Computed values

formula  theory  remark  d(ad–Zr), shortest, most stable site [Å]  Δz from the clean surface's topmost atom, at the most stable binding site [Å]  QTAIM (Bader) charge at the minimum-energy site [e]  absolute Hirshfeld spin moment of the adatom at its most stable site [μ_B]
one adsorbed O atom on the bare (100) surface of ZrN  r²SCAN+rVV10  the program warned about an electronic state  1.78  2.23  -1.13  0.00